Simulation summary

crystal & case & theory & remark & IR band intensity per simulation cell (electric field along the surface normal) [km/mol] \\
\hline
uncovered (110) face of copper & band of the antisymmetric N-C stretch of CH3 bonded to N (mixed with the rock of CH3 bonded to N; one mode per cell) at the reacting site after the step SiMe3(NMe2) → SiMe3* + NMe2*, supercell cross-section 1.1 nm² & r2SCAN+rVV10 & not checked against measurements; the product may have lower forms & 0.0 \\
α-cristobalite SiO2(101) with 4.9 single silanols per nm² & band of the O-H stretch of OH bonded to Si (one mode per cell) at the reacting site before the step In-O-H* + HfCl4 → In-O-HfCl3* + HCl (earlier: InMe3 binds at O-H and loses Me as CH4, then H2O replaces the grafted group's Me with OH, releasing CH4 (twice)), 1.6 nm² cell & rev-vdW-DF2 & not checked against measurements & 2.9 \\
bare Ru(0001) & band of the antisymmetric C-H stretch of CH3 bonded to N (2 modes per cell) at the reacting site before the step SiMe3* → SiMe2* + Me* (earlier: SiMe3(NMe2) dissociates at its bond to NMe2), 1.0 nm² cell & r2SCAN+rVV10 & not checked against measurements & 0.0 \\
bare Ir(111) & band of the skeletal bend at CH bonded to two C and Pt (mixed with the skeletal bend at C bonded to three C; the higher in wavenumber of 2 such; one mode per cell) at the reacting site after the step Pt(MeCp)Me3 → Pt(MeCp)Me2* + Me*, 1.0 nm² cell & r2SCAN+rVV10 & not checked against measurements; other bonds also changed, which the equation doesn't show; the product may have lower forms & 0.8 \\
amorphous InGaZnO4 with 6.9 OH per nm² & band of the Hf-O stretch of O bonded to Hf and two Zn (mixed with the Zn-O stretch of O bonded to Hf and two Zn; skeletal bend at Zn bonded to four O; one mode per cell) at the reacting site after the step O-HfCl3* + H2O → O-HfCl2(OH)* + HCl (earlier: HfCl4 binds at O-H and loses Cl as HCl), 1.2 nm² cell & rev-vdW-DF2 & not checked against measurements; one small patch, and a learned potential made the glass; other bonds also changed, which the equation doesn't show; the product may have lower forms & 41 \\
dimerized Si(100) slab (2×1 reconstruction, one terminal H per dimer atom) & band of the bend of CH bonded to two C (the 5th highest in wavenumber of 7 such; 2 modes per cell) at the reacting site after the step Si-H* + CoCp2 → Si-C5H5* + CoH(C5H5), supercell cross-section 1.2 nm² & r2SCAN+rVV10 & not checked against measurements; the product may have lower forms & 7.6 \\
β-Si3N4(0001) with 6.0 NH2 and 6.0 NH per nm² & band of the N-H stretch of weakly hydrogen-bonded NH bonded to two Si (one mode per cell) at the reacting site before the step N-H* + Ru(EtCp)(dmpd) → N-Ru(EtCp)* + Hdmpd (dmpd = 2,4-dimethylpentadienyl), 1.5 nm² cell & GGA-PBEsol & not checked against measurements & 19 \\
adsorbate-free anatase TiO2(101) & band of the Mo-O stretch of O bonded to Mo (one mode per cell) at the reacting site before the step MoO2Cl* → MoO2* + Cl* (earlier: MoO2Cl2 dissociates at its bond to Cl), supercell cross-section 1.2 nm² & r2SCAN+rVV10 & not checked against measurements & 53 \\
surface-hydroxylated α-Al2O3(0001) with bridge-bonded OH at an areal density of 15.3 nm⁻² & band of the Hf-O stretch of OH bonded to Hf (mixed with the symmetric Al-O stretch of OH bonded to two Al and Hf; one mode per cell) at the reacting site after the step O-HfCl3* + H2O → O-HfCl2(OH)* + HCl (earlier: HfCl4 binds at O-H and loses Cl as HCl), supercell cross-section 1.4 nm² & GGA-PBEsol & not checked against measurements; the product may have lower forms; less sure, as it couples to atoms that were held & 41 \\
uncovered (110) face of molybdenum & band of the wag of H bonded to Mo and Si (one mode per cell) at the reacting site before the step SiH3* → SiH2* + H* (earlier: SiH4 dissociates at its bond to H), supercell cross-section 1.1 nm² & GGA-PBEsol & not checked against measurements & 0.0 \\